First-principles data

crystal, symmetry, case, method, remark, result
Y3FeGa5, "P-62m, #189", -, r2SCAN meta-GGA, -, computed E_gap 0.00 eV
NiAgCu2In2, P3m1, -, rMS-RPBEl, -, cell volume per atom 15.4 Å³/atom
Nb2MoReSe8, "P3m1, #156", -, r2SCAN+rVV10, -, DOS near E_F (about ±0.4 eV) 0.509 states/eV per atom
Ge2Ga2Te5, "P-3m1, #164", +1% biaxial strain in the (0001) plane, rev-vdW-DF2, doubtful, strain energy per atom 1.078 meV/atom
Na2ThSb2, "P-3m1, #164", +2.25% shear strain between [1-100] and [11-20], DFT (PBEsol), doubtful, m_e* 0.50 m_e
RbHg2GaTe4, I222, -, r2SCAN meta-GGA, -, ρ_calc 5.829 g cm⁻³; mean nearest-neighbor separation 2.800 Å; lattice parameter along the a axis 7.252 Å; unit-cell edge length b 8.854 Å; c 9.465 Å; mean Ga-site bond distance (CN = 4) 2.641 Å
NiMoF6, R-3, +2.4% uniaxial strain along [0001], evGW+BSE, -, E_b^exc of the direct-exciton ground state 3.236 eV; lowest bright exciton energy 3.908 eV
MoSTe, "P63mc, #186", -, optB88-vdW, -, VRH shear modulus G 32.05 GPa; polycrystalline Young's modulus (Hill) 79.35 GPa; elastic constant C11 161.6 GPa; elastic constant C12 43.89 GPa; elastic constant C13 13.59 GPa
C4H5BrN2O, "P-1, #2", at 2 GPa, HSE06+D3(BJ), -, computed E_gap 4.78 eV
La3RuSn, "Pm-3m, #221", -, r2SCAN meta-GGA, -, ΔH_f -0.58 eV atom⁻¹
Mo2IrCo5, "Amm2, #38", -, PBEsol+DMFT, -, long-time d-shell moment in the paramagnet (maximum over sites) 0.379 μB; maximum instantaneous local moment of a d shell 1.772 μB; quasiparticle mass renormalization 1.567
Ag7Ni, "C2/m, #12", -, EAM (force field), without LO-TO splitting, highest Γ-point phonon frequency 190 cm-1
Pb3HgSnS5, "R3m, #160", -, DFT (PBEsol), -, ΔH_f -0.42 eV atom⁻¹
PdAu, "Pm-3m, #221", -, DFT (PBEsol), -, DOS near E_F (about ±0.2 eV) 0.735 states/eV per atom; average band velocity magnitude at E_F 4.392 10⁵ m/s
ordered Cd0.2Zn0.8Se0.2Te0.8, "Cm, #8", +2.4% shear strain between [0001] and [1-100], DFT (PBEsol), doubtful: it relaxed to a cell whose proportions differ from the given one's by over 8%, m_e* 0.08 m_e
C15 PuPt2, -, -, WC, "doubtful: the average over energy may be far from the value at the Fermi level itself, and can even change the other way", DOS near E_F (about ±0.2 eV) 2.674 states/eV per atom